Within PBEsol, the zirconium titanium tantalum nitride Zr4TiTaN6 (Amm2) is found to have a density of states within about 0.4 eV of the Fermi energy of 0.330 states/eV per atom.
Within r2SCAN, the hafnium platinum sulfide HfPtS4 (I4_1md) is found to have a density of states within about 0.4 eV of the Fermi energy of 0.325 states/eV per atom.
Within PBEsol, the Ca-Co-In compound CaCoIn (Pnma) (at 0.5 GPa) is found to have a density of states within about 0.4 eV of the Fermi energy of 0.992 states/eV per atom.
the Pu-Al compound Pu3Al (P4mm) was studied in PBEsol, where its density of states within about 0.4 eV of the Fermi energy equals 2.464 states/eV per atom and its maximum atom-resolved spin moment equals 3.556 μ_B.
Within rSCAN, the barium iron platinum oxide BaFePtO6 (P-31c) (spins ferromagnetic) is found to have a density of states within about 0.4 eV of the Fermi energy of 0.421 states/eV per atom, a spin polarisation near the Fermi level of 45.54 % and a maximum atom-resolved spin moment of 2.364 μ_B.
Within LDA, the titanium oxide Ti2O3 (Ia-3) is found to have a density of states within about 0.4 eV of the Fermi energy of 0.843 states/eV per atom, a spin polarisation near the Fermi level of 14.36 % and a maximum atom-resolved spin moment of 0.730 μ_B.
Within r2SCAN, CaPt3CuB (P6/mmm) (on the lattice of CaNi3CuB) is found to have a density of states within about 0.4 eV of the Fermi energy of 0.222 states/eV per atom.
Within BEEF-vdW, the zinc germanide Zn3Ge (Immm) is found to have a density of states within about 0.4 eV of the Fermi energy of 0.296 states/eV per atom.
Within TASK, the Ni-Ag-Pd-Sn compound Ni4AgPdSn8 (C2/m) is found to have a density of states within about 0.4 eV of the Fermi energy of 0.320 states/eV per atom.
BiInSb2Te6 (C2) (C2 order with 54% unlike pairs) was studied in r2SCAN, where its density of states within about 0.4 eV of the Fermi energy equals 0.416 states/eV per atom.
Within HSE06, the Hf-Ti-Zn-Al compound HfTi2Zn2Al2 (C2/m) (+2.25% biaxial strain in the (001) plane) is found to have a density of states within about 0.4 eV of the Fermi energy of 0.505 states/eV per atom, an E_strain of 11.68 meV atom⁻¹ and a ⟨σ∥⟩ (tension positive) of 4.920 GPa.
the Co-Ir-Pt-Al compound CoIrPt4Al8 (C2/m) (-2.4% biaxial strain in the (010) plane) was studied in PBEsol, where its density of states within about 0.4 eV of the Fermi energy equals 0.192 states/eV per atom, its E_strain equals 18.52 meV atom⁻¹ and its ⟨σ∥⟩ (tension positive) equals -8.746 GPa.
Within WC, LiZrPdTl (P-43m) is found to have a density of states within about 0.4 eV of the Fermi energy of 0.342 states/eV per atom.
Within PBEsol, the Mn-Pd-Pt compound MnPd2Pt9 (P4/mmm) (on the lattice of MnCo2Pt9) is found to have a density of states within about 0.4 eV of the Fermi energy of 1.210 states/eV per atom, a spin polarisation near the Fermi level of 13.51 %, a GH of 98.20 GPa, a Young's modulus (Voigt–Reuss–Hill average) of 266.8 GPa, a C11 of 400.9 GPa and a C12 of 280.7 GPa.
NbCu2CoAl2 (Pmma) was studied in PBEsol, where its density of states within about 0.4 eV of the Fermi energy equals 0.569 states/eV per atom.
Within WC, CrGaBr2F (P4/mmm) (no spin) is found to have a density of states within about 0.4 eV of the Fermi energy of 1.375 states/eV per atom.
Within BLYP, Ca4Ir2TiPtN4 (Fmmm) is found to have a density of states within about 0.4 eV of the Fermi energy of 0.435 states/eV per atom.
Within r2SCAN, the Au-Ga compound Au3Ga (R3) is found to have a density of states within about 0.4 eV of the Fermi energy of 0.219 states/eV per atom.
Within HSE06, the Li-Mn-Pt compound Li5MnPt6 (Immm) (spins alternating (001) planes) is found to have a density of states within about 0.4 eV of the Fermi energy of 0.253 states/eV per atom and a maximum atom-resolved spin moment of 4.197 μ_B.
the Au-Ag-Pd-Sn compound Au7AgPdSn3 (Imm2) was studied in HISS, where its density of states within about 0.4 eV of the Fermi energy equals 0.217 states/eV per atom.
the tungsten silicide WSi2 (Pnma) was studied in optB88-vdW, where its density of states within about 0.4 eV of the Fermi energy equals 0.103 states/eV per atom.
the Sc-Fe-Co-Ni compound Sc3Fe2Co6Ni (R-3m) was studied in r2SCAN, where its density of states within about 0.4 eV of the Fermi energy equals 0.921 states/eV per atom, its spin polarisation near the Fermi level equals -59.70 % and its maximum atom-resolved spin moment equals 2.732 μ_B.
Within LDA, the lanthanum arsenide La5As3 (P6_3/mcm) (on the lattice of La5Sb3) is found to have a density of states within about 0.4 eV of the Fermi energy of 0.980 states/eV per atom.
the strontium copper oxide SrCu2O3 (Pmmn) (at 20 GPa) was studied in PBEsol, where its density of states within about 0.4 eV of the Fermi energy equals 0.290 states/eV per atom.
Within OFR2, the niobium molybdenum arsenide NbMoAs4 (P2/m) (+1.5% shear strain between [010] and [001]) is found to have a density of states within about 0.4 eV of the Fermi energy of 0.361 states/eV per atom.
Within r2SCAN, the beryllium copper lead selenide BeCu2PbSe4 (Ama2) (+1.5% shear strain between [010] and [001]) is found to have a density of states within about 0.4 eV of the Fermi energy of 0.402 states/eV per atom, an E_strain of 0.441 meV atom⁻¹ and a tangential stress of 0.388 GPa.
C10H6Br2AgI4N2 (P-1) (at 3 GPa) was studied in MVS (remark: doubtful: the average over energy may be far from the value at the Fermi level itself, and can even change the other way), where its density of states within about 0.4 eV of the Fermi energy equals 0.116 states/eV per atom.
Within vdW-DF-cx, PdPtB (Cm) is found to have a density of states within about 0.4 eV of the Fermi energy of 0.270 states/eV per atom.
Ni2GaSnAl (P2/m) was studied in r2SCAN, where its density of states within about 0.4 eV of the Fermi energy equals 0.235 states/eV per atom.
CoIrF6 (P-3) was studied in GAM, where its density of states within about 0.4 eV of the Fermi energy equals 0.759 states/eV per atom, its spin polarisation near the Fermi level equals -45.45 % and its maximum atom-resolved spin moment equals 2.822 μ_B.
the lanthanum yttrium scandium oxide La3YSc2O6 (C2/m) was studied in r2SCAN, where its density of states within about 0.4 eV of the Fermi energy equals 0.328 states/eV per atom.
C16H8F2N2Te2 (P2_1/c) was studied in rVV10, where its density of states within about 0.4 eV of the Fermi energy equals 0.062 states/eV per atom.